Calculated properties

crystal & space group & case & method & remark & result & experimental value \\
\hline
β-Si3N4(0001) with 6.0 NH2 and 6.0 NH per nm² & - & band of the rock of NH2 bonded to Si (the lower in wavenumber of 2 such; one mode per cell) at the reacting site after the step N-MoF5* + NH3 → N-MoF4(NH2)* + HF (earlier: MoF6 binds at N-H and loses F as HF; one surface proton had also moved), 1.5 nm² cell & r2SCAN+rVV10 & the product may have lower forms & relative contribution of the named vibration to the band 78 % & - \\
alpha-alumina & R-3c & Ir-on-Al substitution (IrAl), charge +3, spin 3/2, about C3 symmetry, nucleus: Al with 6 O at 1.78 to 2.12 Å, 2.92 Å from the atom with the most spin, mean of 3 alike & hybrid DFT (HSE06) & the isotropic part lacks core polarization & smallest-magnitude principal component of A(²⁷Al) 1.05 MHz; principal ²⁷Al hyperfine coupling of second-largest magnitude 1.24 MHz; principal ²⁷Al hyperfine coupling of largest magnitude 3.95 MHz & - \\
TiN & Fm-3m & (375) surface, unreconstructed, vicinal to Ti-ended (111), lowest-energy edge termination in PBEsol at midway chemical potentials, whose least coordinated atom is Ti with 3 neighbours, with 1 more N atom per period than the crystal and its terraces would have & DFT (PBEsol) & not checked against measurements & work function 3.9 eV & TiN (Fm-3m): work function 3.74 eV (approximate value) \\
Σ35 (513)[11-2] symmetric tilt grain boundary in fcc Cu & - & uniaxially strained along the GB normal at 0 K with no lateral relaxation, 40-site bicrystal, minimum width 4.4 Å, GB spacing 12 Å & DFT (r2SCAN) & not checked against measurements; the boundary rearranged before its highest stress & ideal tensile strength change with respect to the single crystal strained the same way in a minimal cell -16.5 % & - \\
gas-phase ligand exchange Ir(acac)(cod) + Al(CH3)2Cl → Ir(cod)Cl + Al(acac)(CH3)2 & - & acac: acetylacetonate, cod: 1,5-cyclooctadiene & ωB97M-V//ωB97X-D3(BJ) & - & transmission coefficient κ (Eckart tunneling, highest TS, 100 °C) 1; transmission coefficient κ (Eckart tunneling, highest TS, 200 °C) 1; transmission coefficient κ (Eckart tunneling, highest TS, 300 °C) 1; transmission coefficient κ (Eckart tunneling, highest TS, 400 °C) 1 & - \\
V_O+NH near the interface of amorphous La$_2$O$_3$ on amorphous SiO$_2$ & - & 0.5 Å from interface 1 on the amorphous La$_2$O$_3$ side & TASK & one site in one model; a metastable level in HSE06; the passivant doesn't stay bonded at the defect; includes a wider rearrangement of the stack; its depth differs with its charge; the same calculation in HSE06 missed its lab check & (-1/-2) charge transition level above the VBM of amorphous La$_2$O$_3$ 2.53 eV & - \\
single hydrogen solute atom on a substitutional site 3.1 Å below the (100) surface of tungsten & - & H displaced to one side of the vacant site, energy includes forming the vacancy & rev-vdW-DF2 & this method missed its lab check on pure metals & H-for-W substitution energy vs. ½ H$_2$(g) and bulk W 2.90 eV; segregation energy relative to the equivalent site 4.6 Å below the surface (negative if this site is favored) -0.49 eV & - \\
2H-aluminum nitride & - & Au-on-Al substitution (AuAl), charge -1, spin 1/2, about C3v symmetry, nucleus: Au with 4 N at 2.15 to 2.20 Å, part of the defect and with the most spin & r2SCAN on HSE06 geometries & transition-metal guests' couplings missed their lab check; the orbital term is left out, and may be large & ¹⁹⁷Au isotropic hyperfine coupling constant -84.4 MHz; dipolar part T of the ¹⁹⁷Au hyperfine coupling (A∥ = a$_{iso}$ + 2T) 24.3 MHz & - \\
beta-Ga2O3 & C2/m & C on O's site next to interstitial Li, charge 0, spin 1/2, on the O site with 4 Ga at a mean 2.01 Å, about C1 symmetry, nucleus: Li with 3 O at 1.78 to 1.89 Å, 1 C at 2.17 Å and 2 Ga at 2.27 to 2.33 Å, part of the defect, 2.17 Å from the atom with the most spin & r2SCAN on HSE06 geometries & this charge is never the stable one & isotropic hyperfine constant a(⁷Li) -2.15 MHz; axial component b of the ⁷Li hyperfine tensor (A∥ = A$_{iso}$ + 2b) 1.73 MHz; ⁷Li quadrupole coupling constant (QCC) -0.26 MHz; net spin within the atom's Voronoi cell 0.002 electrons & - \\
monoclinic hafnium oxide & - & Ta-Mg pair (TaHf–MgHf), charge -1, atom: Mg with 7 O at 2.04 to 2.47 Å, part of the defect & DFT (r2SCAN) & - & QTAIM atomic charge of Mg in the ground state 1.71 e & - \\
dissociation of adsorbed Al(CH$_3$CH(CH$_2$)CH$_3$)2(CH$_2$CHCH$_2$) into adsorbed Al(CH$_3$CH(CH$_2$)CH$_3$)2 and adsorbed CH$_2$CHCH$_2$ on Al-terminated Ni$_2$Al$_3$(10-11) & - & - & rev-vdW-DF2 & - & Al-C separation at the saddle point for the dissociating bond 2.85 Å; ν$_{imag}$ of the transition state (magnitude, slab frozen) 15 cm⁻¹; q$_{Bader}$(ads) at the TS -1.84 e; E$_{ZPE}$(TS) − E$_{ZPE}$(IS) -0.01 eV & - \\
tungstenite (tungsten disulfide) & P6$_3$/mmc & N-C pair (NS–CS), 2H polytype, at the measured lattice, charge -1, C3v symmetry, local vibrational mode: the highest of 4, 2-fold degenerate & DFT (r2SCAN) & - & mode kinetic energy fraction on the defect C 0.96 & - \\
single Cr atom adsorbed on monolayer 1T-PtSe$_2$ & - & - & r2SCAN+rVV10 & this method missed its lab check on barriers; may depend on the cell and k-mesh; assumes that the spin changes freely along the path & hopping diffusion barrier E$_{hop}$ along the lowest-barrier direction 0.214 eV & - \\
Hf impurity in the bcc-Mo Σ3(110) twist GB & - & solute coverage of one atom per 0.84 nm² & RPBE & only its sign in r2SCAN was checked against measurements & Rice-Wang ΔW$_{sep}$ per solute, most favorable free-surface site on either side of the fracture (< 0 embrittling) -0.69 eV & - \\
HfSi2 & Cmcm & interstitial N next to a vacancy of Si, vacancy on the 4c Si site whose nearest neighbor is Si at 2.39 Å & LAK + defect scattering theory & not checked against measurements & orientationally averaged specific residual resistivity (dilute limit) 58.1 μΩ cm per at.% & - \\
β-ZrF4(100) & - & reaction Zr(OiPr)3* + F* + iPrOH(g) → Zr(OiPr)4* + HF(g) at a top Zr atom (originally bonded to 6 F), 1.54 nm² cell & r2SCAN+rVV10 & not checked against measurements; a state may be metastable & reaction energy of the ligand's uptake 0.37 eV & - \\